First-principles data

Task: estimate the r2SCAN+rVV10//rev-vdW-DF2 result for the reaction BH3* → BH2* + H* on Ru(0001) precovered with 11.8 F per nm² (1.02 nm² cell) (remark: not checked against measurements).
Answer: reaction energy (each species adsorbed separately) 0.58 eV

Task: estimate the RPBE//rev-vdW-DF2 result for the surface reaction MoOBr3_ads → MoOBr2_ads + Br_ads on single-crystal Mo(111) (remark: this method puts whole depositions too far uphill).
Answer: reaction energy (each species adsorbed separately) -1.86 eV